First-principles data

HfZr2TiSi4 (Pmm2)
functional: DFT (r2SCAN)
DOS near EF (about ±0.2 eV): 0.393 states/eV per atom

ZrWMo2N4 (P2/m), +2% biaxial strain in the (010) plane
functional: DFT (r2SCAN)
DOS near EF (about ±0.2 eV): 0.473 states/eV per atom
E(ε) − E(0): 17.15 meV atom⁻¹
average of the two in-plane principal stresses (tension taken as positive): 12.99 GPa

FeCo (#221), cell parameters taken from FePd
functional: DFT (PBEsol)
DOS near EF (about ±0.2 eV): 0.572 states/eV per atom
mean carrier speed at the Fermi energy: 4.068 10⁵ m/s
spin polarisation in the vicinity of the Fermi level: -41.18 %
largest local magnetic moment (spin contribution): 3.032 μB
measured: unstrained Fe0.5Co0.5 (alloy): ordered moment 2.9 μB (for Fe, neutron diffraction)

Nb₃MoN₄ (#25), +4.5% axial strain in the [010] direction
functional: DFT (r2SCAN)
DOS near EF (about ±0.2 eV): 0.300 states/eV per atom
E(ε) − E(0): 44.90 meV atom⁻¹
uniaxial stress (tension positive): 29.54 GPa

ZrN₂ (#225), under 6 GPa pressure
functional: DFT (PBE)
DOS near EF (about ±0.2 eV): 0.936 states/eV per atom
mean carrier speed at the Fermi energy: 4.538 10⁵ m/s

HfZrTiN₃ (#44)
functional: DFT (PBEsol)
DOS near EF (about ±0.2 eV): 0.377 states/eV per atom

Mn3Co3GaGe (P4mm)
functional: DFT (LDA)
DOS near EF (about ±0.2 eV): 0.928 states/eV per atom
spin polarisation in the vicinity of the Fermi level: 4.68 %
largest local magnetic moment (spin contribution): 2.560 μB

NiFe (#129), (110) in-plane biaxial strain of +2%
functional: DFT (r2SCAN)
DOS near EF (about ±0.2 eV): 0.839 states/eV per atom
mean carrier speed at the Fermi energy: 3.483 10⁵ m/s
spin polarisation in the vicinity of the Fermi level: -65.42 %
largest local magnetic moment (spin contribution): 2.850 μB
measured: unstrained Fe0.5Ni0.5 (alloy, Fm-3m): ordered moment 2.6 μB (for Fe, neutron diffraction and magnetometry)

Fe₃Co₂ (#69)
functional: DFT (LDA)
DOS near EF (about ±0.2 eV): 1.321 states/eV per atom
spin polarisation in the vicinity of the Fermi level: -32.13 %
largest local magnetic moment (spin contribution): 2.351 μB

4H-Au, +1.5% axial strain in the [0001] direction
functional: TPSS
remark: doubtful: the k-mesh, or the interpolation on it, may be too coarse
DOS near EF (about ±0.2 eV): 0.289 states/eV per atom

RuCuAl₄ (#123), (110) in-plane biaxial strain of -0.75%
functional: SCAN
DOS near EF (about ±0.2 eV): 0.324 states/eV per atom

BiTaTe₄ (#187)
functional: DFT (LDA)
DOS near EF (about ±0.2 eV): 0.856 states/eV per atom

Ti₄Co₅Pt (#123), +3% biaxial strain parallel to (001), zero out-of-plane strain
functional: DFT (PBEsol)
DOS near EF (about ±0.2 eV): 1.021 states/eV per atom

Ti2Ta2NbCo5 (P4/mmm), -1.5% biaxial strain in the (110) plane
functional: vdW-DF
DOS near EF (about ±0.2 eV): 1.310 states/eV per atom
average of the two in-plane principal stresses (tension taken as positive): -2.701 GPa

Re₂Cr (#164)
functional: LAK
DOS near EF (about ±0.2 eV): 0.914 states/eV per atom

NiAs-type CrTe (P63/mmc), +2% biaxial strain in the (0001) plane
functional: DFT (PBE)
remark: not the ground state
DOS near EF (about ±0.2 eV): 1.220 states/eV per atom
mean carrier speed at the Fermi energy: 3.024 10⁵ m/s
largest local magnetic moment (spin contribution): 3.392 μB
E(ε) − E(0): 2.805 meV atom⁻¹
average of the two in-plane principal stresses (tension taken as positive): 1.152 GPa
measured: unstrained CrTe (NiAs type, P63/mmc): ordered moment 2.45 μB (for Cr)

PtCu (#221), under 12 GPa pressure
functional: DFT (PBEsol)
DOS near EF (about ±0.2 eV): 1.027 states/eV per atom
mean carrier speed at the Fermi energy: 3.252 10⁵ m/s

NiNbS4 (P-6m2)
functional: DFT (PBE)
DOS near EF (about ±0.2 eV): 0.537 states/eV per atom

rhombohedral Sb
functional: PBEsol+D3(BJ)
remark: doubtful
DOS near EF (about ±0.2 eV): 0.135 states/eV per atom

GeScGaS₄ (#160), cell parameters taken from GeScSbS₄
functional: DFT (LDA)
DOS near EF (about ±0.2 eV): 0.246 states/eV per atom

CoPd₂Ni₃ (#38), (001) in-plane biaxial strain of -3.6%
functional: DFT (r2SCAN)
DOS near EF (about ±0.2 eV): 0.961 states/eV per atom
spin polarisation in the vicinity of the Fermi level: -67.20 %
largest local magnetic moment (spin contribution): 2.086 μB

Ag₂In₂SbF (#99), under 10 GPa pressure
functional: DFT (LDA)
DOS near EF (about ±0.2 eV): 0.245 states/eV per atom

GaSb (#119)
functional: DFT (PBEsol)
DOS near EF (about ±0.2 eV): 0.390 states/eV per atom
mean carrier speed at the Fermi energy: 12.10 10⁵ m/s

SnSb₂Se₂Te₂ (#166), (0001) in-plane biaxial strain of +1.6%
functional: DFT (PBEsol)
DOS near EF (about ±0.2 eV): 0.295 states/eV per atom
average of the two in-plane principal stresses (tension taken as positive): 0.896 GPa